We ran AM05 on Co2PdPt5 in I4/mmm (+2.4% uniaxial strain along [001]) and found that its magnetic moment is 0.75 μ_B/atom.

We ran r2SCAN on Cu₃Ni₂Zr in Cmmm, orthorhombic and found that its average DOS within approximately ±0.4 eV of the Fermi level is 0.579 states/eV per atom.

We ran HSE06 on NiRu₂Mo in P4/mmm, tetragonal and found that its ΔHf is 0.02 eV per atom.

When Al₂GaBAs₄ in P3m1, trigonal is calculated with optB88-vdW (remark: doubtful: it includes the strain energy of another functional's geometry), the ΔHf is -0.21 eV per atom.